Calculated properties

Co3Y2Ge(10-10) surface in P63/mmc, no. 194, 4.5 Å slab | PBEsol | net magnetic moment μ 0.30 μ_B/atom
CrTi2HfC4(010) surface in C2/m, no. 12, 6.1 Å slab | r2SCAN | net magnetic moment μ 0.09 μ_B/atom